Computed values

r²SCAN molecular dynamics run on (0001) surface of β-Si3N4 bearing 6.0 F and 6.0 NH per nm², one impact of a neutral 25 eV Ar atom, incident along the normal, on a line that passes 0.15 Å from H 0.7 Å above the top and 0.52 Å from N 0.2 Å below the top, slab at 0 K, at the moment of the greatest force on the projectile (remark: the slab is thin for this impact; one trajectory, not a mean) finished: vertical distance of the projectile below the host's top atom (negative above it) = -1.06 Å
r²SCAN molecular dynamics run on pristine (100) facet of TiN, one impact of a neutral 50 eV Ar atom, incident at 55° from the normal, on a line that passes 1.00 Å from N at the top and 0.68 Å from Ti 0.2 Å below the top, slab at 0 K, depths below the host's highest atom, negative above it (remark: one trajectory, not a mean) finished: depth of the projectile at t = 26 fs = -1.81 Å, depth of the projectile at t = 30.5 fs = -1.48 Å, depth of the projectile at t = 44.7 fs = -1.03 Å, depth of the projectile at t = 59.2 fs = -1.66 Å, depth of the projectile at t = 76.9 fs = -2.79 Å, depth of the projectile at t = 94.6 fs = -3.93 Å
r²SCAN molecular dynamics run on non-crystalline SiO2 having 1.4 free OH groups per nm² of surface, one impact of a neutral 5 eV Cl atom, incident along the normal, on a line that passes 0.34 Å from O 0.6 Å below the top and 1.46 Å from Si 1.2 Å below the top, slab at 0 K, depths below the host's highest atom, negative above it (remark: one trajectory, not a mean; a learned potential made the glass) finished: depth of the projectile at t = 112.1 fs = -0.14 Å, depth of the projectile at t = 152.6 fs = -0.07 Å, depth of the projectile at t = 193.1 fs = 0.01 Å, depth of the projectile at t = 233.6 fs = -0.23 Å
r²SCAN molecular dynamics run on monoclinic HfO2(-111) after fluorination to a coverage of 18.3 F/nm², one impact of a neutral 50 eV Kr atom, incident along the normal, on a line that passes 1.14 Å from F 1.0 Å above the top and 1.30 Å from Hf 0.5 Å below the top, slab at 0 K, depths below the host's highest atom, negative above it (remark: one trajectory, not a mean) finished: depth of the projectile at t = 1.2 fs = -4.10 Å, depth of the projectile at t = 7.3 fs = -3.45 Å, depth of the projectile at t = 13.4 fs = -2.80 Å, depth of the projectile at t = 19.6 fs = -2.15 Å, depth of the projectile at t = 26.4 fs = -1.52 Å, depth of the projectile at t = 34.1 fs = -0.89 Å
r²SCAN molecular dynamics run on bare W(110), one impact of a neutral 50 eV Ar atom, incident at 55° from the normal, on a line that passes 1.26 Å from W at the top and 1.01 Å from W at the top, slab at 0 K, depths below the host's highest atom, negative above it (remark: one trajectory, not a mean) finished: depth of the projectile at t = 74.8 fs = -4.27 Å